Relaxed structures from a DFT study of C on As's site next to Si on B's site in BAs (F-43m)

They can include metastable forms, forms that only their symmetry keeps from distorting, and reference structures, such as a clean host or a free molecule. Many lattices were held, and may come from another functional. Learned potentials proposed many of the starting structures, and made any amorphous part.

A supercell with the defect (31 As, 31 B, 1 C and 1 Si atoms), relaxed in r2SCAN:
64
Lattice="0 9.569 0 -9.569 0 0 0 0 9.569" pbc="T T T"
B -2.395 7.2 0.025
B -4.762 9.566 0.026
As -8.319 1.107 1.143
As -1.285 3.642 1.143
As -5.977 3.586 1.198
As -8.376 5.984 1.198
As -3.601 5.994 1.203
As -5.967 8.36 1.203
As -3.549 1.198 1.253
As -1.194 8.413 1.253
B -4.785 2.395 2.39
B -7.166 4.795 2.379
B -2.424 4.806 2.396
B -9.567 7.176 2.389
B -4.763 7.198 2.395
B -7.156 9.536 2.396
B -2.247 0.146 2.603
Si -0.218 2.174 2.61
As -5.98 1.191 3.593
As -3.549 3.531 3.587
As -5.969 5.991 3.593
As -1.2 5.981 3.592
As -8.43 8.412 3.586
As -3.565 8.398 3.604
C -1.318 1.074 3.711
As -8.319 3.642 3.677
B -0.211 0.145 4.639
B -2.247 2.182 4.639
B -7.156 2.388 4.817
B -4.762 4.759 4.787
B -0.003 4.805 4.816
B -7.202 7.199 4.787
B -2.401 7.174 4.793
B -4.788 9.561 4.793
As -8.43 1.198 5.941
As -1.194 3.531 5.94
As -3.565 1.181 5.956
As -5.967 3.581 5.993
As -8.38 5.994 5.993
As -3.59 5.97 5.981
As -5.991 8.372 5.982
As -1.212 8.397 5.956
B -9.567 2.395 7.177
B -4.763 2.389 7.156
B -7.174 4.787 7.177
B -2.395 4.759 7.154
B -4.786 7.175 7.178
B -0.003 7.198 7.156
B -7.202 9.567 7.154
B -2.401 9.561 7.18
As -5.969 1.191 8.363
As -1.2 1.192 8.372
As -8.376 3.586 8.369
As -3.601 3.581 8.359
As -5.982 5.979 8.375
As -1.202 5.991 8.362
As -8.38 8.361 8.359
As -3.59 8.373 8.383
B -2.424 2.389 9.548
B -0.003 9.537 9.548
B -7.166 2.406 9.558
B -9.557 4.795 9.558
B -4.784 4.787 9.566
B -7.174 7.177 9.566

A supercell with the defect (31 As, 31 B, 1 C and 1 Si atoms), relaxed in HSE06:
64
Lattice="0 9.569 0 -9.569 0 0 0 0 9.569" pbc="T T T"
B -2.394 7.2 0.026
B -4.761 9.567 0.026
As -8.319 1.106 1.142
As -1.286 3.642 1.142
As -5.977 3.586 1.198
As -8.376 5.984 1.198
As -3.601 5.994 1.203
As -5.967 8.36 1.203
As -3.548 1.198 1.254
As -1.194 8.414 1.254
B -4.785 2.395 2.39
B -7.166 4.795 2.379
B -2.424 4.806 2.396
B -9.567 7.177 2.389
B -4.763 7.198 2.396
B -7.155 9.537 2.396
B -2.246 0.147 2.603
Si -0.221 2.172 2.612
As -5.98 1.191 3.593
As -3.548 3.53 3.587
As -5.97 5.99 3.593
As -1.2 5.981 3.592
As -8.431 8.413 3.586
As -3.564 8.398 3.603
C -1.322 1.071 3.713
As -8.319 3.642 3.678
B -0.211 0.146 4.638
B -2.246 2.182 4.638
B -7.155 2.389 4.816
B -4.761 4.759 4.786
B -0.003 4.806 4.816
B -7.202 7.2 4.786
B -2.4 7.174 4.792
B -4.787 9.561 4.793
As -8.431 1.198 5.94
As -1.194 3.53 5.94
As -3.564 1.181 5.955
As -5.967 3.581 5.993
As -8.38 5.994 5.993
As -3.59 5.97 5.981
As -5.991 8.371 5.982
As -1.212 8.397 5.956
B -9.567 2.395 7.177
B -4.763 2.389 7.156
B -7.174 4.788 7.176
B -2.394 4.759 7.153
B -4.786 7.175 7.178
B -0.004 7.198 7.156
B -7.202 9.567 7.154
B -2.4 9.561 7.179
As -5.97 1.191 8.363
As -1.2 1.192 8.372
As -8.376 3.586 8.369
As -3.601 3.581 8.359
As -5.982 5.979 8.375
As -1.202 5.991 8.362
As -8.38 8.36 8.359
As -3.59 8.372 8.383
B -2.424 2.389 9.548
B -0.003 9.538 9.548
B -7.166 2.405 9.559
B -9.557 4.795 9.558
B -4.784 4.787 9.566
B -7.174 7.177 9.566

A supercell with the defect (31 As, 31 B, 1 C and 1 Si atoms), relaxed in PBEsol:
64
Lattice="0 9.569 0 -9.569 0 0 0 0 9.569" pbc="T T T"
B -2.394 7.201 0.027
B -4.76 9.568 0.027
As -8.316 1.107 1.14
As -1.286 3.645 1.139
As -5.976 3.586 1.198
As -8.375 5.986 1.198
As -3.601 5.994 1.203
As -5.967 8.361 1.203
As -3.545 1.196 1.256
As -1.196 8.416 1.257
B -4.784 2.394 2.39
B -7.165 4.796 2.377
B -2.424 4.806 2.397
B -9.567 7.177 2.39
B -4.763 7.198 2.396
B -7.156 9.537 2.397
B -2.243 0.149 2.608
Si -0.227 2.166 2.618
As -5.98 1.192 3.593
As -3.545 3.528 3.588
As -5.969 5.991 3.594
As -1.2 5.981 3.592
As -8.434 8.416 3.588
As -3.564 8.398 3.602
C -1.331 1.061 3.723
As -8.316 3.644 3.677
B -0.216 0.149 4.636
B -2.243 2.177 4.635
B -7.156 2.388 4.816
B -4.76 4.757 4.786
B -0.004 4.806 4.816
B -7.203 7.201 4.786
B -2.4 7.174 4.792
B -4.788 9.561 4.792
As -8.434 1.196 5.937
As -1.196 3.528 5.937
As -3.564 1.182 5.955
As -5.967 3.581 5.993
As -8.38 5.995 5.993
As -3.59 5.97 5.981
As -5.991 8.372 5.982
As -1.21 8.397 5.956
B -9.567 2.395 7.177
B -4.763 2.389 7.155
B -7.173 4.788 7.175
B -2.394 4.758 7.152
B -4.785 7.176 7.178
B -0.004 7.198 7.155
B -7.203 9.568 7.153
B -2.4 9.562 7.18
As -5.969 1.19 8.362
As -1.2 1.192 8.372
As -8.375 3.587 8.368
As -3.601 3.581 8.359
As -5.982 5.979 8.374
As -1.202 5.992 8.362
As -8.38 8.361 8.359
As -3.59 8.372 8.384
B -2.424 2.388 9.548
B -0.004 9.537 9.548
B -7.165 2.407 9.557
B -9.555 4.796 9.557
B -4.783 4.787 9.566
B -7.173 7.178 9.565

A supercell with the defect (31 As, 31 B, 1 C and 1 Si atoms), relaxed in RPBE:
64
Lattice="0 9.569 0 -9.569 0 0 0 0 9.569" pbc="T T T"
B -2.394 7.201 0.027
B -4.76 9.568 0.027
As -8.318 1.109 1.141
As -1.284 3.644 1.141
As -5.976 3.586 1.198
As -8.375 5.986 1.198
As -3.601 5.994 1.203
As -5.967 8.361 1.203
As -3.545 1.195 1.256
As -1.197 8.416 1.256
B -4.784 2.394 2.391
B -7.166 4.795 2.378
B -2.424 4.805 2.397
B -9.567 7.177 2.39
B -4.763 7.198 2.396
B -7.156 9.537 2.397
B -2.244 0.149 2.605
Si -0.226 2.167 2.617
As -5.98 1.192 3.592
As -3.545 3.529 3.589
As -5.969 5.991 3.594
As -1.2 5.981 3.592
As -8.433 8.416 3.589
As -3.564 8.398 3.601
C -1.328 1.064 3.72
As -8.318 3.643 3.676
B -0.213 0.148 4.636
B -2.244 2.179 4.636
B -7.156 2.387 4.816
B -4.76 4.757 4.786
B -0.005 4.805 4.816
B -7.203 7.201 4.785
B -2.4 7.174 4.792
B -4.787 9.561 4.792
As -8.433 1.196 5.937
As -1.197 3.529 5.937
As -3.564 1.183 5.955
As -5.967 3.581 5.992
As -8.379 5.994 5.992
As -3.589 5.97 5.981
As -5.991 8.372 5.981
As -1.209 8.398 5.956
B -7.203 -0.001 7.153
B -9.567 2.394 7.176
B -4.763 2.388 7.156
B -7.173 4.788 7.175
B -2.394 4.758 7.153
B -4.786 7.176 7.178
B -0.004 7.198 7.156
B -2.4 9.562 7.18
As -5.969 1.19 8.363
As -1.2 1.192 8.372
As -8.375 3.587 8.368
As -3.601 3.582 8.359
As -5.982 5.979 8.374
As -1.202 5.992 8.362
As -8.38 8.361 8.359
As -3.59 8.373 8.383
B -2.424 2.387 9.548
B -0.005 9.538 9.548
B -7.166 2.406 9.558
B -9.555 4.796 9.558
B -4.783 4.787 9.566
B -7.173 7.178 9.566
